First-principles data

Q: What does optB86b-vdW give for a substitutional titanium impurity at the bismuth site in Bi2GeTe4 (R-3m) (1 out of 8)?
A: The total spin magnetic moment of the cell is 1 μB and the largest single-site spin moment (m_max) is 0.860 μB.

Q: What does DFT-r2SCAN give for a substitutional barium impurity at the cesium site in Cs2F4Pd (P4/mmm) (1 out of 8)?
A: The total spin magnetic moment of the cell is 0.998 μB and the largest single-site spin moment (m_max) is 0.204 μB.

Task: estimate the r2SCAN+rVV10 result for a substitutional copper impurity at the tin site (site 2 of 5) in O8Sn7Zn (Amm2) (1 out of 14).
Answer: total spin magnetic moment of the cell 1 μB and largest single-site spin moment (m_max) 0.643 μB

Q: What does DFT-PBEsol give for a substitutional germanium impurity at the gallium site in defect stannite zinc selenogallate (I-42m) (1 out of 10) (remark: doubtful: the moment doesn't fit the electron count, so bands are partly filled on this k-mesh)?
A: The total spin magnetic moment of the cell is 0.639 μB and the largest single-site spin moment (m_max) is 0.098 μB.

Task: estimate the HISS result for a substitutional carbon impurity at the nitrogen site in CoCuFe2N (P4/mmm) (1 out of 8).
Answer: total spin magnetic moment of the cell 57.14 μB and largest single-site spin moment (m_max) 2.783 μB

Task: estimate the DFT-PBEsol result for a substitutional copper impurity at the magnesium site in dicalcium magnesium disilicate (P-421m) (1 out of 4).
Answer: total spin magnetic moment of the cell 1 μB and largest single-site spin moment (m_max) 0.623 μB

Task: estimate the r2SCAN+D3(BJ)-ATM result for a substitutional barium impurity at the yttrium site in CuO3Y (Pnma) (1 out of 8).
Answer: total spin magnetic moment of the cell 1 μB and largest single-site spin moment (m_max) 0.130 μB

Task: estimate the DD-RSH-CAM result for a substitutional zinc impurity at the bismuth site in Ba2BiO6Ta (R-3) (1 out of 4) (remark: doubtful).
Answer: total spin magnetic moment of the cell 0.250 μB and largest single-site spin moment (m_max) 0.022 μB

Task: estimate the AM05 result for Sr substituting for Ba (10-fold site) in Ba2V3O9 (P21) (1 in 4).
Answer: total spin magnetic moment of the cell 2 μB and largest single-site spin moment (m_max) 0.913 μB

Task: estimate the DFT-r2SCAN result for a neutral hydrogen interstitial defect in BaMnO8S2 (R-3) (36-site supercell).
Answer: total spin magnetic moment of the cell 14.01 μB and largest single-site spin moment (m_max) 4.249 μB

Q: What does TASK give for S substituting for Cl in Sr2CN2ClBr (Cm) (1 in 6)?
A: The total spin magnetic moment of the cell is 0.999 μB and the largest single-site spin moment (m_max) is 0.527 μB.

Q: What does DFT-HSE06 give for a neutral cobalt interstitial in CoO6SeSr (P312) (27-site supercell)?
A: The total spin magnetic moment of the cell is 0.000 μB and the largest single-site spin moment (m_max) is 0.000 μB.

Task: estimate the WC result for a substitutional phosphorus impurity at the oxygen site (next to 2 Ca and 4 Sr) in CaO4Sr3 (Cmmm) (1 out of 16).
Answer: total spin magnetic moment of the cell 1 μB and largest single-site spin moment (m_max) 0.554 μB

Q: What does PBEsol+SOC give for Cd substituting for Tl in TlTaF6 (R-3) (1 in 4)?
A: The total spin magnetic moment of the cell is 0.999 μB, the largest single-site spin moment (m_max) is 0.418 μB and the maximum on-site orbital magnetic moment (absolute value) is 0.002 μB.

Q: What does DFT (LDA) give for the neutral rubidium vacancy in CsRbS2 (Imm2) (32-site supercell) (remark: doubtful)?
A: The total spin magnetic moment of the cell is 0.000 μB and the largest single-site spin moment (m_max) is 0.000 μB.

Task: estimate the DFT-PBEsol result for a substitutional molybdenum impurity at the titanium site in LiNbO3-type zinc metatitanate (1 out of 8).
Answer: total spin magnetic moment of the cell 1.999 μB